compound; case; method; remark; result
the gas-phase reaction Ta(NEt2)5 + H2O → Ta(NEt2)4(OH) + HNEt2; -; ωB97M(2)//PBE0-D3(BJ); not checked against measurements; ΔH_rxn at 298 K -53.2 kJ/mol
gas-phase reaction Sc(acac)3 + H2O → Sc(OH)(acac)2 + Hacac; acac: acetylacetonato; ωB97M(2)//PBE0-D3(BJ); not checked against measurements; ΔH_rxn at 298 K 88.5 kJ/mol
gas-phase ligand exchange WH2Cp2 + AlCl3 → WH2CpCl + AlCpCl2; -; PW6B95-D3(BJ)//ωB97X-D3(BJ); not checked against measurements; ΔrH(298 K) 165.5 kJ/mol
the gas-phase reaction Al(CH3CH(CH2)CH3)2F → AlH(CH3CH(CH2)CH3)F + CH3C(CH2)CH3; -; r2SCAN+rVV10//PBE0-D3(BJ); the same calculation in ωB97M-V missed its lab check; ΔrH(298 K) 109.9 kJ/mol